DFT results

## 1T-TiSe2 (P-3m1)
LDA (VWN) results
density of electronic states g(E) within roughly 0.2 eV on either side of the Fermi level: 0.330 states/eV per atom
avg. Fermi velocity v$_F$: 4.247 10⁵ m/s

## ZnHg$_2$SeTe$_2$ (I$\bar{4}$m2, no. 119)
DFT-HSE06 results
computed direct band gap: 0.327 eV

## Nb2ZrMoO8 (Pmm2), +3% uniaxial strain along [010]
DFT-PBEsol results
first-shell O bond distance (max.): 2.580 Å
avg. transverse strain ε$_T$: -0.625 %

## FeLiF$_4$ (I4$_1$/amd, no. 141)
DFT-PBE results
remark: not the ground state
maximum local spin moment: 3.845 μB

## LaCa$_2$CP (P4mm, no. 99), P = 6 GPa
PBEsol+SOC results
density of electronic states g(E) within roughly 0.2 eV on either side of the Fermi level: 0.314 states/eV per atom

## lithium lanthanum tungsten selenide (LiLaW2Se8) (I-4)
RPBE results
computed direct band gap: 0.451 eV

## wadsleyite (Mg$_2$SiO$_4$), -1% uniaxial strain parallel to [001]
DFT-PBEsol results
m$_e$*: 0.39 mₑ

## Ga$_3$NSb$_2$ (Imm2, no. 44)
DFT-PBE results
volumetric mass density: 5.727 g/cm³
mean nearest-neighbor separation: 2.234 Å
lattice constant a: 3.984 Å
lattice constant b: 12.08 Å
cell parameter along the c axis: 5.625 Å
average distance from the N site to its 4 nearest neighbors: 2.086 Å